DFT results

Within r²SCAN, Ca1 Co4 P4 Y1 [P4/mmm] is found to have an occupation n_4d per Y atom of 2.3, an occupation n_3d per Co atom of 8.0, an occupied Co 3d band center relative to the Fermi level of -2.26 eV, an occupation n_3p per P atom of 3.8 and an occupied P 3p band center relative to the Fermi level of -5.02 eV.
Within r²SCAN+U, Ba1 Co1 O8 P2 [R3̄] is found to have an occupation n_2p per O atom of 5.0 and a barycentre of the filled part of the O 2p band referenced to the valence band edge E_v of -2.74 eV.